{"formula": "θ-Al2O3", "sg": "C2/m", "case": "Hf on Al's site next to N on O's site, charge -1, spin 1/2, on the Al site with 6 O at a mean 1.93 Å and the O site with 4 Al at a mean 1.93 Å, about Cs symmetry, nucleus: O with 3 Al at 1.77 to 1.86 Å, 3.4 Å from the atom with the most spin", "xc": "DD-PBE0 on HSE06 geometries", "isotropic ¹⁷O hyperfine coupling a [MHz]": -34.6, "axial ¹⁷O hyperfine coupling b (A∥ = a + 2b) [MHz]": -3.51, "quadrupole coupling eQVzz/h of ¹⁷O [MHz]": 3.06, "net spin on the atom (in its Voronoi cell) [electrons]": 0.050}
{"formula": "hydroxylated m-HfO₂(1̄11), OH_t = 2.3 nm⁻² and OH_br = 2.3 nm⁻² (t = terminal, br = bridging)", "case": "reaction O-H* + O-Zr(C5H5)(NMe2)2* → (O)2Zr(C5H5)(NMe2)* + HNMe2 (later ligand exchange; following O-H* + ZrCp(NMe2)3 → O-Zr(C5H5)(NMe2)2* + HNMe2; the grafted Zr is bonded to two O of the surface), lateral cell area of 1.31 nm²", "xc": "HSE06-D3(BJ)//r2SCAN+rVV10", "remark": "r2SCAN+rVV10 missed its lab check on barriers; a higher saddle may lie on the way", "activation barrier [eV]": 1.31, "reverse barrier (from the adsorbed products) [eV]": 0.44, "overall barrier (largest rise from any state to a later one, desorption included) [eV]": 1.43}
{"formula": "ordered Ga₀.₁₂₅Al₀.₈₇₅N", "sg": "Cm", "case": "Agᵢ, alloy with an ordered atomic arrangement", "xc": "G0W0 from r2SCAN + r2SCAN relaxation energies", "remark": "a lower state may be missing; less sure for a partly filled d or f shell; an unsure finite-size correction; the host's gap may be too narrow; not converged with the cell's size; not checked against measurements", "transition level above valence band (+2/+1) [eV]": 0.53}
{"formula": "reaction intermediate of AlF₃ + SnCl₄ → AlClF₂ + SnCl₃F (ligand exchange, gas phase)", "case": "singlet state, old and new bonds both present", "xc": "PBE0-D3(BJ)//ωB97X-D3(BJ)", "remark": "not checked against measurements", "enthalpy at 298 K relative to the separated reactants [kJ/mol]": -68.8}
{"formula": "m-ZrO₂(1̄11) fluorinated to 18.0 F per nm²", "case": "top Zr atom (originally bonded to 6 F; already out on the surface, 6.4 Å from its lattice site) carrying 1 PEt3, rebuilt surface structure, A_cell = 1.33 nm²", "xc": "r2SCAN+rVV10", "remark": "a state may be metastable; the surface has many rebuilt forms, and lower ones may exist; the surface is metastable, as it has a lower form", "Bader charge of the Zr atom [e]": 2.75, "total Bader charge of the ligands [e]": 0.25, "outward displacement of the Zr atom [Å]": -0.13, "length of the Zr atom's shortest bond to the surface [Å]": 2.09, "number of the Zr atom's remaining bonds to the surface": 3}
{"formula": "4H-SiC(0001̄) surface with every top C atom bearing one H, once 4.1 H/nm² have been adsorbed", "case": "removal of one surface atom as CH4(g), A = 0.98 nm² per surface cell", "xc": "HSE06//r2SCAN+rVV10", "remark": "not checked against measurements; a rebuilt layer, which a real surface needn't reach; an upper bound; on the hexagonally stacked one of this polytype's two terraces", "removal energy (at the easiest site found, with any ligands taken from the surface) [eV]": 2.01}
{"formula": "diamond cubic Si", "sg": "Fd3̄m", "case": "(In(Si) + Pt(Si)) complex, spin magnetic moments of 0 and 1 μB in charge states +1 and 0, respectively", "xc": "r2SCAN + one-dimensional multiphonon theory with HSE06 coupling", "remark": "such values missed their lab check badly, and real capture can be far faster", "direct multiphonon capture cross-section at 300 K (hole capture at charge 0) [cm²]": 1.2e-15}
{"formula": "isolated Mn adatom on Hf(0001) at an A step (square microfacet)", "xc": "transition-state theory on r2SCAN+rVV10 with PBEsol's prefactor", "remark": "this method missed its lab check on barriers; the search for paths was incomplete; a saddle lies slightly off the traced path; functionals disagree on its spin; the slab's magnetism may be an artefact; only a scale, as the barrier is under 3 kT", "rate per path of hopping on the terrace (25 °C) [s⁻¹]": 1.2e+11, "rate per path of hopping on the terrace (100 °C) [s⁻¹]": 2e+11, "rate per path of hopping on the terrace (250 °C) [s⁻¹]": 3.6e+11, "rate per path of hopping on the terrace (400 °C) [s⁻¹]": 5e+11}